Calculated properties

PbO2 (I4_1/amd), at 300 K by DFT-r2SCAN → cutoff frequency for 50% of the phonon heat transport in 100 nm grains 72 1/cm, cutoff frequency for 90% of the phonon heat transport in 100 nm grains 390 1/cm
Ta2Sb2S7 (Imm2), at 300 K by r²SCAN+rVV10 → cutoff frequency for 50% of the phonon heat transport in 100 nm grains 53 1/cm, cutoff frequency for 90% of the phonon heat transport in 100 nm grains 113 1/cm
AlInZn3O6 (R3m), at 600 K by DFT-r2SCAN → cutoff frequency for 50% of the phonon heat transport in 100 nm grains 99 1/cm, cutoff frequency for 90% of the phonon heat transport in 100 nm grains 276 1/cm
YHSe (P-6m2), at 600 K by DFT-r2SCAN → cutoff frequency for 50% of the phonon heat transport in 100 nm grains 119 1/cm, cutoff frequency for 90% of the phonon heat transport in 100 nm grains 167 1/cm